Computed values

1. α-gallium nitride, As–Ca defect pair (As_N–Ca_Ga), charge 0, spin 1/2, about C3v symmetry, nucleus: Ga with 4 N at 1.92 to 2.02 Å, 5.06 Å from the atom with the most spin, mean of 3 alike: PBEsol on HSE06 geometries (remark: the isotropic part lacks core polarization) ⁶⁹Ga isotropic hyperfine coupling -5.96 MHz, ⁶⁹Ga anisotropic hyperfine parameter b (A∥ = a + 2b) 1.64 MHz